Simulation summary

We ran r²SCAN+rVV10 on the (331) surface of Li2PtSb (F-43m) and found that its surface energy is 0.91 J/m².

When Lu<sub>2</sub>MgTe<sub>4</sub> (#227) is calculated with DFT-HSE06, the calculated least direct gap is 1.36 eV.

We ran DFT-r2SCAN on Na<sub>2</sub>Pd<sub>2</sub>Ag (#71) and found that its volume is 20.9 Å³ per atom.

We ran learned potential, on a structure that it relaxed and DFT didn't on the (0001) surface plane of Zr<sub>4</sub>As<sub>3</sub>Te<sub>2</sub> (#164) and found that its adsorption energy of OOH by a learned potential, which relaxed the structure is 5.29 eV.

When MgNi2GaGe (P3m1) is calculated with DFT-r2SCAN, the density is 6.61 g/cm³, the cohesive energy is 3.86 eV/atom and the states at Fermi level is 0.284 per eV per atom.

When HO–Si(O)–O–Si–NH2 dimers at +1% strain is calculated with DFT-PBE, the strain and crowding energy is 0.21 eV per dimer and the ionisation energy is 4.02 eV.

We ran PBEsol on SiO2: α-quartz with 2 H added, in charge state +2, structure f892c8 and found that its energy from the start is 0.80 eV.

When Ra<sub>2</sub>Sc<sub>2</sub>O<sub>5</sub> (#46) is calculated with NEVPT2, the energy of Cr³⁺'s ⁴T2 band is 1.64 eV and the energy of Cr³⁺'s ⁴T1(F) band is 2.59 eV.

When CsLuCdTe<sub>3</sub> (#63) is calculated with DFT-HSE06, the calculated least direct gap is 2.26 eV.

We ran DFT-r2SCAN on YIr<sub>3</sub>B<sub>2</sub> (#12) and found that its formation energy is -0.53 eV per atom.

When Ru2TiSi (Fm-3m) is calculated with DFT-r2SCAN, the shear modulus is 149 GPa and the Young's modulus is 377 GPa.

When PrPt<sub>2</sub>B (#180) is calculated with DFT-r2SCAN, the volume is 17.4 Å³ per atom.